DFT results

Calculations on the reaction Ru(tmm)(CO)3 → Ru(tmm)(CO)2* + CO* (Ru(tmm)(CO)3 = tricarbonyl(trimethylenemethane)ruthenium) at a full inhibitor layer of butylphosphonic acid (bound by BuPO3H2 → PC4H10O3* + ½ H2; 5.6 per nm²) on clean TiN(100) surface (1.78 nm² cell) with optB88-vdW//r2SCAN+rVV10 (remark: not checked against measurements; a surface atom is drawn up, over an unknown barrier; from a constrained structure, not a true saddle; its electronic state is in doubt) yield an E$_{TS}$ relative to the separated reactants of 10.15 eV, an energy barrier with respect to the adsorbed state of 10.62 eV and a change in transition-state energy due to the inhibitor (inhibited − uninhibited, most favorable site on each) of 10.72 eV. Calculations on the reaction RuO4 → RuO3* + O* at a full inhibitor layer of (dimethylamino)trimethylsilane (bound by SiMe3(NMe2) → SiC5H14N* + ½ H2; 1.9 per nm²), less one molecule per cell, on clean Ru(0001) (1.57 nm² cell) with rev-vdW-DF2//r2SCAN+rVV10 (remark: not checked against measurements; an unconfirmed saddle) yield an E$_{TS}$ relative to the separated reactants of -4.89 eV and a change in transition-state energy due to the inhibitor (inhibited − uninhibited, most favorable site on each) of -0.35 eV. Calculations on the reaction Mo(CO)6 → Mo(CO)5* + CO at a full inhibitor layer of 2,2,6,6-tetramethyl-3,5-heptanedione (enol) (bound by Hthd + OH* → C11H19O2* + H2O; 1.4 per nm²) on amorphous SiO$_{2}$ film surface with an areal OH density of 4.1/nm² (1.45 nm² cell) with HSE06-D3(BJ)//r2SCAN+rVV10 (remark: not checked against measurements; an unconfirmed saddle; one patch of a glass that a learned potential made; the reference layer relaxed to a lower form; the slab has a lower form) yield an E$_{TS}$ relative to the separated reactants of 1.26 eV, an energy barrier with respect to the adsorbed state of 1.86 eV and a change in transition-state energy due to the inhibitor (inhibited − uninhibited, most favorable site on each) of 1.01 eV. With optB88-vdW//r2SCAN+rVV10, we obtain for the reaction O-[C3H9Si]* + Hf(NMe2)4 → O-Hf(NMe2)3* + [C3H9Si]NMe2 (Hf(NMe2)4 = tetrakis(dimethylamido)hafnium) at a full inhibitor layer of (dimethylamino)trimethylsilane (bound by SiMe3(NMe2) + H* → SiC3H9* + C2H7N; 2.7 per nm²) on amorphous Al$_{2}$O$_{3}$ film surface with an areal OH density of 7.2/nm² (1.11 nm² cell) (remark: not checked against measurements; from a constrained structure, not a true saddle; one patch of a glass that a learned potential made; the slab has a lower form; the true top may be higher) an E$_{TS}$ relative to the separated reactants of 1.21 eV and an energy barrier with respect to the adsorbed state of 2.28 eV. With optB88-vdW//r2SCAN+rVV10, we obtain for the reaction [C5H7O2]* + HfCp(OMe)3 → OMe* + [C5H7O2]Hf(C5H5)(OMe)2 (HfCp(OMe)3 = (cyclopentadienyl)trimethoxohafnium) at a full inhibitor layer of acetylacetone (enol) (bound by Hacac + NH2* → C5H7O2* + NH3; 3.4 per nm²) on amorphous Si3N4 with 4.3 NH2 and 4.3 NH per nm² (1.16 nm² cell) (remark: not checked against measurements; from a constrained structure, not a true saddle; its edge-sharing tetrahedra may be unusually reactive; one patch of a glass that a learned potential made; the slab has a lower form) an E$_{TS}$ relative to the separated reactants of 3.35 eV and an energy barrier with respect to the adsorbed state of 4.45 eV. With optB88-vdW//r2SCAN+rVV10, we obtain for the reaction HfCl4 → HfCl3* + Cl* at a full inhibitor layer of trimethylamine (bound by NMe3 → C3H8N* + ½ H2; 3.4 per nm²), less one molecule per cell, on clean W(110) (1.48 nm² cell) (remark: not checked against measurements; the inhibitors move aside, over an unknown barrier) an E$_{TS}$ relative to the separated reactants of -1.49 eV, a change in transition-state energy due to the inhibitor (inhibited − uninhibited, most favorable site on each) of 0.95 eV and a reaction energy before product desorption, relative to the separated reactants of -1.47 eV. With optB88-vdW//r2SCAN+rVV10, we obtain for the reaction Hf(NMe2)4 → Hf(NMe2)3* + NMe2* (Hf(NMe2)4 = tetrakis(dimethylamido)hafnium) at a full inhibitor layer of 1-hexyne (bound by BuCCH → C6H9* + ½ H2; 6.1 per nm²), less one molecule per cell, on clean Cu(111) (1.48 nm² cell) (remark: not checked against measurements; a surface atom is drawn up, over an unknown barrier; from a constrained structure, not a true saddle; its electronic state is in doubt; the inhibitors move aside, over an unknown barrier) an E$_{TS}$ relative to the separated reactants of 3.10 eV and an energy barrier with respect to the adsorbed state of 4.19 eV. With r2SCAN+rVV10, we obtain for the reaction O-H* + MoO2Cl2 → O-MoO2Cl* + HCl at a full inhibitor layer of trimethoxy(propyl)silane (bound by Si(nPr)(OMe)3 + H* → SiC5H13O2* + CH4O; 2.5 per nm²) on amorphous HfO$_{2}$ film surface with an areal OH density of 6.7/nm² (1.19 nm² cell) (remark: not checked against measurements; from a constrained structure, not a true saddle; one patch of a glass that a learned potential made) an E$_{TS}$ relative to the separated reactants of 0.48 eV, an energy barrier with respect to the adsorbed state of 0.88 eV and a change in transition-state energy due to the inhibitor (inhibited − uninhibited, most favorable site on each) of 1.60 eV. With r2SCAN+rVV10, we obtain for the reaction O-H* + MoO2Cl2 → O-MoO2Cl* + HCl at a full inhibitor layer of (dimethylamino)trimethylsilane (bound by SiMe3(NMe2) + H* → SiC3H9* + C2H7N; 3.9 per nm²), less one molecule per cell, on amorphous Ta$_{2}$O$_{5}$ film surface with an areal OH density of 4.7/nm² (1.27 nm² cell) (remark: not checked against measurements; one patch of a glass that a learned potential made; the slab has a lower form) an E$_{TS}$ relative to the separated reactants of 0.03 eV, an energy barrier with respect to the adsorbed state of 0.84 eV, a change in transition-state energy due to the inhibitor (inhibited − uninhibited, most favorable site on each) of 1.28 eV, a reaction energy before product desorption, relative to the separated reactants of -0.60 eV and a ΔE, separated reactants → separated products of -0.26 eV.